First-principles data

compound  symmetry  system  method  remark  result
CdSe  P6_3mc  Fe solute atom at an Cd lattice site near the I2 SF on (0001), in the q = +1 charge state  r2SCAN meta-GGA  -  Bader charge on Fe at the site closest to the fault plane 1.14 e; d_min(Fe–X) at the site nearest the fault plane, X = any neighboring atom 2.434 angstrom; net atomic charge of Fe from Bader analysis, far from the fault 1.14 e; shortest bond length of Fe in the bulk-like region away from the fault 2.43 angstrom
single iron atom on free-standing graphene with a V2(555-777) defect  -  at its final position after adsorption  r²SCAN+rVV10  -  Bader charge of Fe 0.94 e; minimum Fe–C separation 2.14 angstrom
single Fe atom on unsupported 1H-phase MoSe2 monolayer with one substitutional O at an upper-face Se site  -  in its adsorbed configuration, reached from the upper face  r²SCAN+rVV10  -  Bader charge of Fe 0.63 e; μ_Fe (Hirshfeld) 3.58 μB; total spin magnetic moment 4 μB; minimum Fe–O separation 2.00 angstrom; minimum Fe–Se separation 2.44 angstrom; minimum Fe–Mo separation 2.68 angstrom
one Fe atom on free-standing monolayer 1H-MoS2 with O in place of both S atoms of one column  -  where it lands  r²SCAN+rVV10  -  Bader charge of Fe 0.85 e; μ_Fe (Hirshfeld) 2.71 μB; total spin magnetic moment 2 μB; minimum Fe–O separation 2.00 angstrom; minimum Fe–S separation 2.15 angstrom; minimum Fe–Mo separation 2.52 angstrom
one Fe atom on free-standing monolayer 1H-MoTe2 with two Te vacancies, one in each face and as close as they can be  -  where it lands  r²SCAN+rVV10  -  Bader charge of Fe 0.24 e; μ_Fe (Hirshfeld) 3.00 μB; total spin magnetic moment 2 μB; minimum Fe–Mo separation 2.45 angstrom
lone iron adatom on suspended monolayer 1H-WS2 with one W and three of its coordinating S atoms missing, cut from the upper surface  -  landing site for approach from below  r²SCAN+rVV10  -  Bader charge of Fe 0.68 e; μ_Fe (Hirshfeld) 2.70 μB; total spin magnetic moment 2 μB; minimum Fe–S separation 2.22 angstrom; minimum Fe–W separation 3.01 angstrom
one Fe atom on suspended single-layer 1T-TiS2 with a closest-spaced pair of V_S, one per face  -  at its final position after adsorption  r²SCAN+rVV10  -  Bader charge of Fe 0.71 e; μ_Fe (Hirshfeld) 2.77 μB; total spin magnetic moment 6 μB; minimum Fe–S separation 2.16 angstrom; minimum Fe–Ti separation 2.59 angstrom
one Fe atom on free-standing monolayer 1H-WSe2 with two Se vacancies, one in each face and as close as they can be  -  where it lands  r²SCAN+rVV10  -  Bader charge of Fe 0.31 e; μ_Fe (Hirshfeld) 2.81 μB; total spin magnetic moment 2 μB; minimum Fe–W separation 2.50 angstrom
ZnO  P6_3mc  Fe_Zn at the (0001) I1 stacking fault, in the q = +1 charge state  r2SCAN meta-GGA  -  Bader charge on Fe at the site closest to the fault plane 1.74 e; d_min(Fe–X) at the site nearest the fault plane, X = any neighboring atom 1.9 angstrom; net atomic charge of Fe from Bader analysis, far from the fault 1.74 e; shortest bond length of Fe in the bulk-like region away from the fault 1.9 angstrom
one Fe atom on free-standing single-layer h-BN with an SW (55-77) defect  -  landing site for approach from below  r²SCAN+rVV10  the atom heals the defect  Bader charge of Fe 0.25 e; μ_Fe (Hirshfeld) 3.72 μB; total spin magnetic moment 4 μB; minimum Fe–B separation 2.10 angstrom
Au  Fm-3m  Fe_Au at the (111) intrinsic stacking fault  r2SCAN meta-GGA  an electronic state is unsure  Bader charge on Fe at the site closest to the fault plane 0.88 e; d_min(Fe–X) at the site nearest the fault plane, X = any neighboring atom 2.854 angstrom; net atomic charge of Fe from Bader analysis, far from the fault 0.88 e; shortest bond length of Fe in the bulk-like region away from the fault 2.855 angstrom; relaxation volume Ω_rel in the bulk-like region distant from the fault -3.5 Å^3
Mo  Im-3m  Fe on Mo's site  r2SCAN meta-GGA  -  Bader charge on Fe 0.01 e; atomic magnetic moment of iron 2.90 μB; defect relaxation volume -2.9 Å^3; nearest Fe–Mo separation 2.73 angstrom